Compound, Symmetry, System, Theory, Remark, Result
tetragonal ZrVGe(001) surface, I4/mmm, film 21.6 angstroms in thickness, LDA, -, density of states within about 0.2 eV of the Fermi energy 0.678 states/eV per atom
C, Fd-3m, "Ni substituting for C, 1 in 54", MACE-MPA-0 (machine-learned potential), -, substitution energy 5.70 eV
tetragonal Ca2Ru4B2Sn3Si, I4mm, -, r²SCAN, -, volumetric mass density 6.994 g/cm^3; average nearest-neighbor distance 2.424 Å; lattice parameter along the a axis 5.932 Å; c-axis length 12.01 Å; mean Si–neighbor distance (5 nearest neighbors) 2.539 Å; mean Sn–neighbor distance (5 nearest neighbors) 2.719 Å
orthorhombic Zn2InAsN4, Pmn2_1, -, r²SCAN, doubtful: it includes the strain energy of another functional's geometry, E_f -0.11 eV atom⁻¹
monoclinic BaCaSr2Zn2Bi4, Cm, -, AK13, -, effective mass of electrons 0.17 m_e
HP2-silicon disulfide, -, "substitutional Fe impurity at the Si site (Fe_Si) (site 2 of 3), sublattice concentration 1/12", GGA-PBEsol, -, lattice parameter along the a axis 7.334 Å; b-axis lattice constant 7.553 Å; c-axis length 14.66 Å; average distance from the dopant site to its 4 nearest neighbors 2.122 Å; atomic volume change ΔΩ/Ω_0 0.120 %
rhombohedral Y2Ni2Se(10-11) surface, R-3m, film 13.4 angstroms in thickness, HISS, -, calculated energy gap 0.00 eV
hexagonal Ni2Si3, P6_3/mmc, "substitutional Al impurity at the Ni site (Al_Ni), sublattice concentration 1/12", GGA-PBEsol, -, substitution energy 1.94 eV
hexagonal LaNiSb, P6_3/mmc, -, HSEsol, -, calculated energy gap 0.00 eV
hexagonal Zr3O(11-20) surface, P6_322, film 5.6 angstroms in thickness, r²SCAN, -, average nearest-neighbor distance 2.271 Å; extent of the slab's atomic coordinates along the surface normal 4.381 Å; minimum distance between any two atoms 2.102 Å
MgCdHg2S4, P-4m2, -, rev-vdW-DF2, doubtful: it includes the strain energy of another functional's geometry, mixing enthalpy with respect to P-4m2 MgCd3S4 and P-4m2 MgHg3S4 1.833 meV atom⁻¹
Zr3RhCu2Al3, P31m, -, r²SCAN, -, lattice parameter along the a axis 6.565 Å; c-axis length 4.046 Å
Ti3NbC2N2, R3m, "(11-20) surface, 6.1 Å film", r²SCAN+rVV10, -, work function φ 3.65 eV
hexagonal Hf2IrAl3, P6_3/mmc, "substitutional Pd impurity at the Ir site (Pd_Ir), sublattice concentration 1/6", GAM, -, density of states within about 0.4 eV of the Fermi energy 0.795 states/eV per atom
tetragonal Sr2CaCu2, P4/mbm, "neutral Ca vacancy (V_Ca), 30-atom supercell, referenced to the pure elements", SG4, doubtful: it includes the strain energy of another functional's geometry, ΔE_f 0.90 eV
rhombohedral NdOF, R-3m, "(0001) surface, 13.0 Å film", r²SCAN, doubtful: the cell isn't fully relaxed, IP 5.00 eV